Calculated properties

DFT-r2SCAN run on Y₂MgAl₂ (P4/mbm) finished: worst-axis ρ_0λ = 18.7 ×10⁻¹⁶ Ω m²
r²SCAN+U run on GdCo₂CmO₆ (Pmc2₁) finished: hole effective mass along the b axis = 4.0 m_e, hole mass parallel to the c-axis = 11 m_e, a-axis hole effective mass = 28 m_e